Computed values

1. triclinic Bi4(BO3)4(O2) (P-1, triclinic): r2SCAN shifted to the HSE06 gap RI at 589 nm (vibration direction 39° from b) 1.87, index of refraction at 41° to the a-axis for a wavelength of 589 nm 1.93, principal index of refraction at λ = 589 nm with vibration direction 35° from c 1.96
2. orthorhombic thallium gallium iodide TlGa3I4 (Cmmm, orthorhombic): r2SCAN+rVV10 shifted to the HSE06 gap RI at 589 nm (along a) 3.15, real part of the refractive index for E ∥ b at 589 nm 3.15, refractive index for 589 nm light polarised parallel to the c-axis 3.14
3. rhombohedral PdBrF (R-3m, rhombohedral): r2SCAN+rVV10 shifted to the HSE06 gap refractive index for 589 nm light polarised normal to the c axis 2.50, refractive index for 589 nm light polarised parallel to the c-axis 2.30
4. monoclinic C12H12O6P2 (P21/c, monoclinic): r2SCAN+rVV10 shifted to the HSE06 gap real part of the refractive index for E ∥ b at 589 nm 1.65, principal index of refraction at λ = 589 nm with vibration direction 30° from c 1.85, index of refraction at 20° to the a-axis for a wavelength of 589 nm 2.19
5. Hf2ON2 (P1): r2SCAN shifted to the HSE06 gap RI at 589 nm (vibration direction 23° from b) 2.56, principal index of refraction at λ = 589 nm with vibration direction 32° from c 2.56, index of refraction at 24° to the a-axis for a wavelength of 589 nm 2.58
6. Li2SiO3 (Cmc21): r2SCAN shifted to the HSE06 gap RI at 589 nm (along a) 1.60, real part of the refractive index for E ∥ b at 589 nm 1.58, refractive index for 589 nm light polarised parallel to the c-axis 1.59; vs observed: refractive index 1.591 (single crystal, at 589 nm, in the basal plane), refractive index 1.599 (at 589 nm, along c)
7. trigonal potassium bismuth cadmium bromide KBiCdBr6 (P-31c, trigonal): r2SCAN shifted to the HSE06 gap+SOC refractive index for 589 nm light polarised normal to the c axis 2.16, refractive index for 589 nm light polarised parallel to the c-axis 2.11
8. monoclinic rubidium potassium protactinium sulfide Rb2KPaS4 (P2/m, monoclinic): r2SCAN+rVV10 shifted to the HSE06 gap index of refraction at 53° to the a-axis for a wavelength of 589 nm 2.03, real part of the refractive index for E ∥ b at 589 nm 2.22, principal index of refraction at λ = 589 nm with vibration direction 35° from c 2.27
9. tetragonal potassium yttrium copper oxide KYCu2O4 (P4/mmm, tetragonal): r2SCAN shifted to the HSE06 gap refractive index for 589 nm light polarised normal to the c axis 2.87, refractive index for 589 nm light polarised parallel to the c-axis 1.90
10. monoclinic C8H8O3 (Cc, monoclinic): r2SCAN+rVV10 shifted to the HSE06 gap real part of the refractive index for E ∥ b at 589 nm 1.57, principal index of refraction at λ = 589 nm with vibration direction 24° from c 1.77, index of refraction at 40° to the a-axis for a wavelength of 589 nm 2.09
11. monoclinic rubidium tin bromide Rb2Sn3Br8 (C2/m, monoclinic): r2SCAN+rVV10 shifted to the HSE06 gap n(589 nm) nearly ⊥ bc 2.10, real part of the refractive index for E ∥ b at 589 nm 2.10, principal index of refraction at λ = 589 nm with vibration direction 7° from c 2.14
12. orthorhombic BaTeS3 (Pna21, orthorhombic): r2SCAN+rVV10 shifted to the HSE06 gap RI at 589 nm (along a) 2.99, real part of the refractive index for E ∥ b at 589 nm 3.04, refractive index for 589 nm light polarised parallel to the c-axis 3.31